Computed values

Within LAK on r2SCAN geometries, a Zn atom (bonded to 4 O; 3.82 Å from the defect) at an O vacancy (charge +2; the missing O was bonded to 1 In and 2 Ga; nearest metals In at 2.0 Å, Ga at 2.7 Å, Ga at 3.0 Å, Ga at 3.2 Å and Ga at 3.7 Å) in amorphous InGaZnO4 of low density (4.75 g/cm³) (remark: such values missed their lab check; a learned potential made the glass; includes a lasting rearrangement of the glass) is found to have a zinc-67 quadrupolar coupling C_Q of 32.4 MHz.